Simulation summary

crystal  case  method  remark  result
the gas-phase oxidative addition Ir(acac) + CH4 → IrH(acac)(CH3)  acac: acetylacetonate  ωB97M-V//ωB97X-D3(BJ)  this method missed its lab check on transition metals' reaction enthalpies  ΔH$_{rxn}$ at 298 K -141.7 kJ/mol; reaction Gibbs energy Δ$_r$G at 100 °C and 1 bar -92.5 kJ/mol; reaction Gibbs energy Δ$_r$G at 200 °C and 1 bar -79.1 kJ/mol; reaction Gibbs energy Δ$_r$G at 300 °C and 1 bar -66.0 kJ/mol; reaction Gibbs energy Δ$_r$G at 400 °C and 1 bar -53.1 kJ/mol
gas-phase reaction Hf(CH3O)(MeCp)2(CH3) + SiH(NH2)3 → HfH(CH3O)(MeCp)(CH3) + Si(NH2)3(cyclo[C(CH3)CHCHCHCH])  second reactant: a molecular model of a hydride on nitride; surface modeled: silicon nitride  r²SCAN-D4//ωB97X-D3(BJ)  not checked against measurements  ΔH$_{rxn}$ at 298 K 158.0 kJ/mol
In(CH$_3$)$_3$ + SiF$_4$ → In(CH$_3$)$_2$F + SiF$_3$CH$_3$ (gas-phase ligand exchange)  -  r²SCAN-D4//ωB97X-D3(BJ)  not checked against measurements  ΔH$_{rxn}$ at 298 K 4.5 kJ/mol
the gas-phase oxidative addition Pt(CH3)2(cod) + N2H4 → Pt(CH3)2(NH2)2(cod)  cod: 1,5-cyclooctadiene  PBE0-D3(BJ)//ωB97X-D3(BJ)  the same calculation in ωB97M-V missed its lab check on transition metals' reaction enthalpies; the path may end in a higher isomer of the product  ΔH$_{rxn}$ at 298 K 43.9 kJ/mol
the gas-phase protolysis Si(CH3)3(N(CH3)2) + HBr → SiBr(CH3)2(N(CH3)2) + CH4  -  PW6B95-D3(BJ)//ωB97X-D3(BJ)  -  ΔH$_{rxn}$ at 298 K -124.2 kJ/mol
RhF$_6$ + CH$_3$CH(CH$_3$)OH → Rh(CH$_3$CH(CH$_3$)O)F$_5$ + HF (protonolysis, gas phase)  -  PBE0-D3(BJ)//ωB97X-D3(BJ)  the same calculation in ωB97M-V missed its lab check on transition metals' reaction enthalpies; spin-contaminated; a ground state's spin is unsure; a species has a lower, rearranged form  ΔH$_{rxn}$ at 298 K -118.5 kJ/mol
the gas-phase ligand exchange TiH2I2 + SiH4 → TiH3I + SiH3I  -  PW6B95-D3(BJ)//ωB97X-D3(BJ)  not checked against measurements  ΔH$_{rxn}$ at 298 K 124.1 kJ/mol
gas-phase abstraction reaction Rh(C5H4C2H5)(CO)2 + CH$_3$ → Rh(cyclo[C(CH$_2$CH$_2$)CHCHCHCH])(CO)$_2$ + CH$_4$  -  r²SCAN-D4//ωB97X-D3(BJ)  the same calculation in ωB97M-V missed its lab check on transition metals' reaction enthalpies  ΔH$_{rxn}$ at 298 K -17.4 kJ/mol
the gas-phase insertion SiHCl3 + SiHCl → SiHCl2SiHCl2  -  r²SCAN-D4//ωB97X-D3(BJ)  -  ΔH$_{rxn}$ at 298 K -199.8 kJ/mol
gas-phase oxidative addition of CH$_3$CH$_2$I to Ru(CH$_2$CHCHCH$_2$)(CO)$_2$ to form Ru(CH$_2$CHCHCH$_2$)(C$_2$H$_5$)I(CO)$_2$  -  ωB97M-V//ωB97X-D3(BJ)  this method missed its lab check on transition metals' reaction enthalpies; the path may end in a higher isomer of the product  ΔH$_{rxn}$ at 298 K -97.6 kJ/mol; reaction Gibbs energy Δ$_r$G at 100 °C and 1 bar -28.7 kJ/mol; reaction Gibbs energy Δ$_r$G at 200 °C and 1 bar -9.9 kJ/mol; reaction Gibbs energy Δ$_r$G at 300 °C and 1 bar 8.8 kJ/mol; reaction Gibbs energy Δ$_r$G at 400 °C and 1 bar 27.3 kJ/mol
insertion reaction MoI$_4$ + SiF$_2$ → Mo(SiF$_2$I)I$_3$ in the gas phase  -  r²SCAN-D4//ωB97X-D3(BJ)  the same calculation in ωB97M-V missed its lab check on transition metals' reaction enthalpies  ΔH$_{rxn}$ at 298 K -130.4 kJ/mol
the gas-phase protolysis BH2CH3 + H2 → BH3 + CH4  -  PW6B95-D3(BJ)//ωB97X-D3(BJ)  -  ΔH$_{rxn}$ at 298 K -1.5 kJ/mol
the gas-phase abstraction Al(CH3CH(CH3)O)(CH3)2 + CF3 → Al(CH3C(CH3)O)(CH3)2 + CHF3  -  PBE0-D3(BJ)//ωB97X-D3(BJ)  -  ΔH$_{rxn}$ at 298 K -58.2 kJ/mol
NbF$_5$ + SiCl(CH$_3$)$_3$ → NbClF$_4$ + SiF(CH$_3$)$_3$ (gas-phase ligand exchange)  -  PW6B95-D3(BJ)//ωB97X-D3(BJ)  not checked against measurements  ΔH$_{rxn}$ at 298 K -14.4 kJ/mol
the gas-phase abstraction PtF6 + SiCl3 → PtF5 + SiCl3F  -  PBE0-D3(BJ)//ωB97X-D3(BJ)  the same calculation in ωB97M-V missed its lab check on transition metals' reaction enthalpies; strong spin-orbit coupling is left out  ΔH$_{rxn}$ at 298 K -418.7 kJ/mol
the gas-phase ligand exchange NbI5 + BCl3 → NbClI4 + BCl2I  -  ωB97M-V//ωB97X-D3(BJ)  not checked against measurements  ΔH$_{rxn}$ at 298 K 16.3 kJ/mol; reaction Gibbs energy Δ$_r$G at 100 °C and 1 bar 9.0 kJ/mol; reaction Gibbs energy Δ$_r$G at 200 °C and 1 bar 6.7 kJ/mol; reaction Gibbs energy Δ$_r$G at 300 °C and 1 bar 4.2 kJ/mol; reaction Gibbs energy Δ$_r$G at 400 °C and 1 bar 1.6 kJ/mol
NbH$_2$F$_3$ + SiH$_4$ → NbH$_3$F$_2$ + SiH$_3$F (gas-phase ligand exchange)  -  PBE0-D3(BJ)//ωB97X-D3(BJ)  not checked against measurements  ΔH$_{rxn}$ at 298 K 4.6 kJ/mol
the gas-phase ligand exchange Hf(C2H5)F3 + Zn(C2H5)2 → Hf(C2H5)2F2 + Zn(C2H5)F  -  r²SCAN-D4//ωB97X-D3(BJ)  not checked against measurements  ΔH$_{rxn}$ at 298 K 113.2 kJ/mol
PtF$_6$ + SiH$_2$I$_2$ → PtF$_5$I + SiH$_2$FI (gas-phase ligand exchange)  -  ωB97M-V//ωB97X-D3(BJ)  not checked against measurements; strong spin-orbit coupling is left out  ΔH$_{rxn}$ at 298 K -275.5 kJ/mol; reaction Gibbs energy Δ$_r$G at 100 °C and 1 bar -285.6 kJ/mol; reaction Gibbs energy Δ$_r$G at 200 °C and 1 bar -288.1 kJ/mol; reaction Gibbs energy Δ$_r$G at 300 °C and 1 bar -290.6 kJ/mol; reaction Gibbs energy Δ$_r$G at 400 °C and 1 bar -293.0 kJ/mol
AlF$_3$ + (CH$_3$)$_3$CNH$_2$ → Al((CH$_3$)$_3$CNH)F$_2$ + HF (protonolysis, gas phase)  -  PBE0-D3(BJ)//ωB97X-D3(BJ)  -  ΔH$_{rxn}$ at 298 K 72.4 kJ/mol
gas-phase oxidative addition of CH$_3$CH$_2$I to Mo(C$_6$H$_6$)(CO)$_2$ to form Mo(C$_2$H$_5$)(C$_6$H$_6$)I(CO)$_2$  -  PW6B95-D3(BJ)//ωB97X-D3(BJ)  the same calculation in ωB97M-V missed its lab check on transition metals' reaction enthalpies; the path may end in a higher isomer of the product  ΔH$_{rxn}$ at 298 K -142.6 kJ/mol
the gas-phase ligand exchange SiHCl3 + Si(CH3)3(N(CH3)2) → SiCl3N(CH3)2 + SiH(CH3)3  -  ωB97M-V//ωB97X-D3(BJ)  not checked against measurements  ΔH$_{rxn}$ at 298 K -19.5 kJ/mol; reaction Gibbs energy Δ$_r$G at 100 °C and 1 bar -19.5 kJ/mol; reaction Gibbs energy Δ$_r$G at 200 °C and 1 bar -19.4 kJ/mol; reaction Gibbs energy Δ$_r$G at 300 °C and 1 bar -19.3 kJ/mol; reaction Gibbs energy Δ$_r$G at 400 °C and 1 bar -19.2 kJ/mol
protonolysis reaction Al(CH$_3$)$_2$Cl(g) + CH$_3$SH(g) → Al(CH$_3$S)(CH$_3$)Cl(g) + CH$_4$(g)  -  r²SCAN-D4//ωB97X-D3(BJ)  -  ΔH$_{rxn}$ at 298 K -109.2 kJ/mol
the gas-phase ligand exchange NbBr5 + SiH2Cl2 → NbHBr4 + SiHBrCl2  -  PW6B95-D3(BJ)//ωB97X-D3(BJ)  not checked against measurements  ΔH$_{rxn}$ at 298 K 15.2 kJ/mol